Simulation summary

decomposition of surface-bound CH3CH to surface-bound CH2CH and hydrogen adatom on Rh(100) by rev-vdW-DF2 -> length of the breaking C-H bond in the transition state 1.51 angstrom, rigid-slab imaginary frequency at the first-order saddle point, given as a positive number 769 cm⁻¹, q_ads(TS), net Bader charge -0.17 e, ΔZPE‡ (forward) -0.08 eV
the reaction Ir(C2H4)2(Cp)* → Ir(cyclo[CCHCHCHCH])(C2H4)2* + H* on Ir(211) by rev-vdW-DF2 (remark: the barrier may be far too high, as the path may not begin at the reactant's lowest pose; it probably has a faster way to split) -> length of the breaking C-H bond in the transition state 1.42 angstrom, rigid-slab imaginary frequency at the first-order saddle point, given as a positive number 760 cm⁻¹, q_ads(TS), net Bader charge -0.30 e, ΔZPE‡ (forward) -0.07 eV